Calculated properties

1. Pb$_{2}$Se$_{3}$Sr (space group P$\bar{3}$m1, #164): SCAN+rVV10 formation energy -1.14 eV per atom
2. TiPtPd2 (space group P4/mmm): DFT (PBEsol) elastic constant C44 137.4 GPa, Poisson's ratio (Hill average) 0.287, longitudinal speed of sound in a polycrystal 5.406 km/s, transverse speed of sound in a polycrystal 2.957 km/s, elastic Debye temperature 402.1 K
3. Al$_{2}$NP (space group Pmc2$_{1}$, #26), biaxially strained by -3% in the (010) plane, cell otherwise fixed: mBJ computed smallest direct gap 1.479 eV
4. O$_{6}$SrW$_{2}$ (space group C2/m, #12), -1% (001) biaxial strain: HISS+SOC computed smallest direct gap 3.114 eV, energy relative to the unstrained cell 2.958 meV/atom, mean in-plane stress, positive in tension -3.405 GPa
5. RbS$_{4}$TlY$_{2}$ (space group P$\bar{6}$m2, #187): DFT (PBEsol) (remark: without LO-TO splitting) highest zone-center phonon frequency 306 cm⁻¹
6. Br$_{6}$In$_{2}$NaY (space group R3, #146): DFT (PBEsol) static dielectric constant 12.4
7. Zr6CoIn2 (space group P-62m): r2SCAN meta-GGA volume 21.5 Å³ per atom
8. BeCdSe2 (space group Cm), -2.25% biaxial strain in the (010) plane: r2SCAN meta-GGA lattice constant a 12.77 Å, lattice constant b 3.991 Å, lattice constant c 6.900 Å, density 5.337 g/cm³, mean distance to the nearest neighbour 2.315 Å, shortest distance from Cd to its first shell of neighbours 2.602 Å